amorphous Si3N4 slab terminated by NH2 (4.3 nm⁻²) and NH (4.3 nm⁻²), Hf atom (bonded to 4 I, and to 2 N of the surface) of intact adsorbed HfI4, 0.86 nm⁻² coverage; r2SCAN ΔSCF on r2SCAN+rVV10 geometries (remark: not checked against measurements; one small patch, and a learned potential made the glass; the surface is metastable, as it has a lower form; at best metastable, as a reacted form is lower; less sure for a transition metal in a compound); initial-state part of the Hf 4f7/2 shift (relative to Hf bonded to 4 I in gaseous HfI4): -1.42 eV